NdSb in No. 123 / r2SCAN+rVV10 / average interband ε₂ between 800 and 2500 nm 24
In₇Ag₅Ca in No. 44 / r2SCAN / average interband ε₂ between 800 and 2500 nm 72